DFT results

Task: estimate the PET-OMAD-S (machine-learned potential) result for Au₅Ag (P6̄2m, no. 189) (+0.75% shear strain between [0001] and [11-20]) (remark: without LO-TO splitting).
Answer: ω_max(Γ) 150 cm⁻¹

Task: estimate the r2SCAN result for Rh₃PtGa₂ (P2/m, no. 10).
Answer: cell volume per atom 14.0 Å^3/atom